Computed values

At the HSE level, the (11-20) surface of Hg2Zn3S4Se in R3m (7.9 Å film) shows an electron affinity of 4.09 eV.
According to PET-OMat-S (machine-learned potential), a neutral molybdenum-on-iron antisite defect in Fe3 Mo1 in P63/mmc (24-atom supercell, Mo-rich conditions) has a defect formation enthalpy ΔHf of 0.98 eV.
According to HSE, a sheet of TiS3 has an electron affinity of 4.65 eV.
According to GGA-PBEsol, ordered ScZnAl0.5In0.5O4 in Cm has an average nearest-neighbor distance around In (CN = 6) of 2.235 Å and an average nearest-neighbor distance around Al (CN = 6) of 2.043 Å.
According to HSE06@PBE, Cd1 S1 Se1 Sn1 in R3m has a computed min. direct gap of 0.817 eV.
According to r²SCAN, As1 Ga2 In2 N3 in Pm has a density of states within about 0.4 eV of the Fermi energy of 0.102 states/eV per atom.
According to GGA-PBE, ordered InGa0.5Al0.5O3 in Cm has a formation energy of -1.89 eV/atom.
At the GGA-PBE level, a (0001)-oriented film of C1 Nb1 (ca. 9 Å thick, outermost niobium exchanged for indium) shows a density of states within about 0.2 eV of the Fermi energy of 0.186 states/eV per atom.